DFT results

According to DFT-LDA, the (101) face of PtHfSi (Pnma) has a surface energy of 2.54 J/m².
At the r2SCAN+rVV10 level, the (110) face of GaZn2AgSe4 (I-42m) shows a surface energy of 0.51 J/m².